Calculations on the (010) surface of Mn3Ru [Cmcm] with DFT (r2SCAN) yield a γ_surf of 1.90 J m⁻².